Simulation summary

According to r2SCAN+rVV10, Sn2TeBr2 in R-3m has a Sn–Br nearest-neighbor distance of 3.00 Å and a Sn–Te nearest-neighbor distance of 3.17 Å. At the r2SCAN+rVV10 level, Sr5In2P6(110) in Pbam (outermost layer a half layer of Sr, subsurface In and, on the other side, outermost layer a half layer of Sr, subsurface P) shows a surface energy γ̄ (mean of top and bottom surfaces) of 0.81 J m-2, an occupied surface-state energy referenced to the valence band top of 0.15 eV and an average isotropic surface stress (positive = tensile) of 0.5 N/m. At the DFT (r2SCAN) level, LiCu2Al in P4/mmm shows an E_form of -0.19 eV/atom. According to hybrid DFT (HSE06), BaH2TeO2F4(010) in Pmn21 (outermost layer 2 O, subsurface 2 H, from the bulk band edges) has an electron affinity χ of 1.41 eV. According to DFT (r2SCAN), Gd8Sn3O8(20-5) in C2/m (outermost layer 2 O, subsurface O) has a vacuum work function of 3.27 eV. According to r2SCAN+rVV10 with HSE06 band edges, a Sb_Te center in In2TeSe4 in I4/m has a zero-phonon line for hole capture in charge state -1 of 1.71 eV, a structural relaxation energy after a defect of charge -1 captures a hole of 0.16 eV, an emission peak energy for radiative hole capture in charge state -1 of 1.55 eV and a 300 K emission peak width (FWHM) for capture of a VBM hole by the -1 charge state of 0.21 eV. At the DFT (r2SCAN) level, Sc4Co7Ge6(100) in Im-3m (outermost layer a half layer of Sc4Co2, subsurface Ge) shows a direction-averaged surface stress (tensile positive) of 1.3 N/m. According to DFT (r2SCAN), CsSb2F7(010) in C2/c (outermost layer 2 F, subsurface F) has a computed surface electronic gap of 4.84 eV.